At the optB88-vdW level, Pt1 S1 Se1 (P2/m, No. 10) (remark: doubtful: it includes the strain energy of another functional's geometry) shows an energy of mixing ΔE<sub>mix</sub> (reference states: PtS<sub>2</sub> and PtSe<sub>2</sub>, both in space group R-3m) of 3.891 meV per atom.